Within GGA-PBEsol, a (100)-oriented orthorhombic ordered In0.5Al0.5P0.5As0.5 surface (#31) (10.2 Å film) is found to have an ionization potential (IP) of 5.35 eV.

Within HSE03, a (100)-oriented monoclinic Rb5H3Cl2 surface (#12) (6.2 Å film) is found to have an ionization potential (IP) of 3.99 eV.